Computed values

Compound, Space group, System, Method, Formation enthalpy [eV]
AlB₂P₃, "Cmc2₁, No. 36", "neutral P on the B site (P_B), 72-atom supercell, elemental reference states", MACE-MPA-0+D3(BJ) (machine-learned potential), 1.09